Compound  Symmetry  Case  Theory  Remark  Result
TiMo<sub>2</sub>Se<sub>2</sub>Te<sub>4</sub>  #156  -  B1WC  -  calculated largest energy gap near the Fermi level 0.230 eV; calculated E<sub>gap</sub> (HOMO-LUMO) 0.177 eV
VZn<sub>5</sub>Pt<sub>3</sub>  #44  -  MACE-MPA-0 (machine-learned potential)  -  isotropic shear modulus μ (Hill approximation) 51.75 GPa; Young's modulus E in the Hill approximation 138.9 GPa; highest Gamma-point phonon wavenumber of the calculated cell 226.3 cm⁻¹; ν (Hill average) 0.342; longitudinal wave velocity of the polycrystalline aggregate 4.195 km s⁻¹; S-wave velocity of the polycrystalline material 2.057 km s⁻¹
Ni<sub>2</sub>ZrGe<sub>2</sub>  #139  -  PET-OMat-S (machine-learned potential)  -  ΔH<sub>f</sub> -0.56 eV atom⁻¹
CuNiO<sub>2</sub>  #12  (100) slab, 12.1-Å-thick slab  DFT-LDA  -  density of states N(E) averaged over approximately E<sub>F</sub> ± 0.2 eV 0.484 states/eV per atom; near-E<sub>F</sub> spin polarization 10.76 %; largest local magnetic moment (spin contribution) 1.080 Bohr magnetons
Pb<sub>4</sub>SSe<sub>2</sub>Te  #123  (110) slab, 15.4-Å-thick slab  HISS+SOC  -  electron affinity (EA) 4.38 eV
Pb<sub>6</sub>S<sub>5</sub>Te  #10  (110) slab, 3.7-Å-thick slab  HSEsol+SOC  -  electron affinity (EA) 3.94 eV
InAl<sub>3</sub>As<sub>2</sub>Sb<sub>2</sub>  #156  -  MS-B86bl  doubtful: it includes the strain energy of another functional's geometry  ΔH<sub>f</sub> -0.24 eV atom⁻¹
Mg<sub>2</sub>Pd<sub>3</sub>Sn  #12  -  r²SCAN  -  bulk modulus B 119 GPa
Ir<sub>2</sub>Sn<sub>3</sub>  #15  (110) slab, 10.3-Å-thick slab  HSE  -  calculated VBM–CBM gap 0.00 eV
CuSO<sub>4</sub>  #112  neutral O self-interstitial, periodic cell with 24 atoms  HSE  -  total spin moment m<sub>s</sub> of the cell 4 Bohr magnetons; largest local magnetic moment (spin contribution) 0.777 Bohr magnetons
Ni3Cu4  C2/m  -  PET-OMat-S (machine-learned potential)  -  min. optical phonon freq. at Γ (imag. as negative) 15.70 cm⁻¹
Ba<sub>2</sub>CuF<sub>6</sub>  #64  neutral missing F atom (3-fold site), 36-atom host supercell, chemical potentials taken from the elemental phases  HSE  doubtful: it includes the strain energy of another functional's geometry  energy of formation 4.73 eV
Au3In4Sn2  I-4m2  neutral C interstitial, 45-atom cell, from the pure elements  r2SCAN+SOC  doubtful: it includes the strain energy of another functional's geometry  energy of formation 3.76 eV
FePTe  #14  -  MACE-MPA-0 (machine-learned potential)  -  atomic volume 16.1 Å^3/atom
ordered Sn<sub>0.375</sub>Ge<sub>0.25</sub>Si<sub>0.375</sub>  #156  neutral antisite Si on the Sn sublattice (site 2 of 3), periodic cell with 32 atoms  r²SCAN  -  avg. 1NN radial relaxation around the defect (+ outward, − inward) -0.159 angstrom; greatest distance moved by any host atom 0.187 angstrom
CrAs<sub>2</sub>  #12  (100) slab, 7.6-Å-thick slab  GGA-PBEsol  -  workfunction 4.68 eV
RuAl<sub>5</sub>  #140  neutral missing Al atom (2-fold site), 24-atom supercell, Ru-rich conditions  MS-B86bl  -  energy of formation 1.81 eV
ordered Sb<sub>2</sub>S<sub>0.5</sub>Te<sub>2.5</sub>  #8  2D slab, 2-layer-thick film  GGA-PBEsol  doubtful  ionization potential 4.59 eV
Mg<sub>8</sub>Pt<sub>2</sub>Ni  #12  (110) slab, 4.3-Å-thick slab  WC  -  density of states N(E) averaged over approximately E<sub>F</sub> ± 0.2 eV 0.441 states/eV per atom
Ba<sub>5</sub>Bi<sub>2</sub>O<sub>2</sub>  #12  -  HISS  -  calculated VBM–CBM gap 1.56 eV
Fe<sub>11</sub>Co<sub>2</sub>Pt<sub>2</sub>Ni  #25  neutral antisite Ni on the Pt sublattice (next to 2 Co, 10 Fe and 2 Ni), periodic cell with 32 atoms  r²SCAN  doubtful: the result may have an error that comes from the set-up or the analysis  avg. 1NN radial relaxation around the defect (+ outward, − inward) -0.036 angstrom
Mg<sub>2</sub>Ga  #194  In dopant on a Mg site, 1/36 substitution  MS0  -  density of states N(E) averaged over approximately E<sub>F</sub> ± 0.4 eV 0.367 states/eV per atom
Fe4PdPt4  I4/mmm  -  HSE  doubtful: it includes the strain energy of another functional's geometry  ΔH<sub>mix</sub> relative to Fe<sub>4</sub>Pd<sub>5</sub> (I4/mmm) and Fe<sub>4</sub>Pt<sub>5</sub> (I4/mmm) 0.264 meV per atom
Ti<sub>2</sub>WSi<sub>2</sub>  #127  -  r2SCAN+rVV10  doubtful: it includes the strain energy of another functional's geometry  ΔH<sub>f</sub> -0.71 eV atom⁻¹
Mg<sub>3</sub>Cd<sub>2</sub>Zn<sub>3</sub>O<sub>8</sub>  #156  neutral antisite Zn on the Cd sublattice (site 1 of 2), 64-atom host supercell, chemical potentials taken from the elemental phases  MACE-MPA-0 (machine-learned potential)  -  energy of formation -1.02 eV
N<sub>2</sub>S<sub>3</sub>Cl<sub>2</sub>  #4  2D slab, 3-layer-thick film  r2SCAN+D3(BJ)  -  conduction-band effective mass 1.02 m₀
Ni4AuS8  F-43m  neutral S vacancy (3-fold site), 26-atom cell, from the pure elements  GGA-PBEsol  -  energy of formation 0.74 eV
Ni4GeSi  Pmn21  (100) surface, 3.7 Å film  r²SCAN  doubtful: it includes the strain energy of another functional's geometry  γ<sub>surf</sub> 1.89 J/m2
Au<sub>2</sub>CuSn<sub>3</sub>  #149  neutral Sn self-interstitial, 36-atom host supercell, chemical potentials taken from the elemental phases  GGA-PBEsol  -  energy of formation 0.93 eV
BaMgTe2O7  Ama2  Sr substituting for Ba, 1 in 4  r²SCAN  -  lattice constant a 5.571 angstrom; b 15.13 angstrom; c 7.305 angstrom; average distance from the impurity site to the 10 nearest atoms 2.829 angstrom; change in average atomic volume -1.351 %
Li<sub>2</sub>MnTeO<sub>6</sub>  #5  -  r²SCAN  doubtful  conduction-band effective mass 1.20 m₀
Ga3AlBAs5  Cm  -  sX-LDA  -  calculated largest energy gap near the Fermi level 1.071 eV; calculated E<sub>gap</sub> (HOMO-LUMO) 1.071 eV